1. PbCa3H2(110) surface (#63), 13.9-Å-thick slab: HSEsol electron affinity (EA) 2.8 eV
2. OsSbTe(100) surface (#14), 12.1-Å-thick slab: HSE06 hybrid DFT electron affinity (EA) 4.5 eV
3. TeSe2 (C2/m), sheet, 2 layers: DFT-LDA electron affinity (EA) 4.4 eV
4. BeGeAs2(110) surface (#122), 7.6-Å-thick slab: TASK electron affinity (EA) 4.5 eV
5. Al2CS(110) surface (#122), 10.6-Å-thick slab: HISS electron affinity (EA) 3.4 eV
6. Cu2SiS3(010) surface (#43), 16.5-Å-thick slab: DFT-LDA (remark: doubtful: the result may owe much to the strain of another method's geometry) electron affinity (EA) 4.3 eV
7. SnTeS4, atomically thin sheet: GGA-PBEsol electron affinity (EA) 5.2 eV
8. ordered In0.5Ga0.5S (#8), atomically thin sheet, 2L: r²SCAN+D3(BJ) (remark: doubtful) electron affinity (EA) 3.5 eV